[GFN1-xTB (tight binding)] α-Ti in #194, [0001]–[11̄00] shear strain: +5.4%: lowest optical-branch frequency at the BZ center (negative for an imaginary mode) = 147.4 cm-1
[SevenNet-l3i5 (machine-learned potential)] InAlSe₃ in #194: lowest optical-branch frequency at the BZ center (negative for an imaginary mode) = -65.06 cm-1
[GGA-PBEsol] InBiPBr, isolated sheet, under an in-plane biaxial strain of +2%: lowest optical-branch frequency at the BZ center (negative for an imaginary mode) = 60.38 cm-1
[SevenNet-0 (machine-learned potential)] La₂TiBiO₆ in #146: lowest optical-branch frequency at the BZ center (negative for an imaginary mode) = 61.00 cm-1
[MACE-MPA-0 (machine-learned potential)] Ca2AuGaO4 in P4/mmm: lowest optical-branch frequency at the BZ center (negative for an imaginary mode) = -141.4 cm-1
[PET-OMAD-S (machine-learned potential)] Al4Sb3As in Amm2: lowest optical-branch frequency at the BZ center (negative for an imaginary mode) = 49.65 cm-1
[GGA-PBE] Y₂SeTe₂ in #187, lattice parameters set to Y₂STe₂ values: lowest optical-branch frequency at the BZ center (negative for an imaginary mode) = -69.85 cm-1, average ε∞ = 7.722, isotropically averaged refractive index n(λ → ∞) = 2.779
[PET-OMat-S (machine-learned potential)] HfSiC₂ in #156: lowest optical-branch frequency at the BZ center (negative for an imaginary mode) = 25.40 cm-1
[GGA-PBE] WMoO₆ in #99, -0.5% (001) biaxial strain: lowest optical-branch frequency at the BZ center (negative for an imaginary mode) = -357.5 cm-1
[rev-vdW-DF2] IrSe₂ in #164: lowest optical-branch frequency at the BZ center (negative for an imaginary mode) = 149.7 cm-1
[PET-MAD-S 1.6 (machine-learned potential)] TeMoO6 in P4/mmm: lowest optical-branch frequency at the BZ center (negative for an imaginary mode) = -359.8 cm-1
[MACE-MPA-0 (machine-learned potential)] InGaSe₂, isolated sheet, under an in-plane biaxial strain of +1%: lowest optical-branch frequency at the BZ center (negative for an imaginary mode) = 48.92 cm-1
[Tersoff (force field)] GeSi₇ in #8, 0.5 GPa: lowest optical-branch frequency at the BZ center (negative for an imaginary mode) = 142.9 cm-1
[GFN1-xTB (tight binding)] Ga₄As₃P in #215: lowest optical-branch frequency at the BZ center (negative for an imaginary mode) = 67.19 cm-1
[GGA-PBEsol] Zr2SiGe in Pmmm, on the lattice of Ti2SiGe: lowest optical-branch frequency at the BZ center (negative for an imaginary mode) = 129.6 cm-1
[PET-OMat-S (machine-learned potential)] AgNiAl₂ in #160: lowest optical-branch frequency at the BZ center (negative for an imaginary mode) = 76.51 cm-1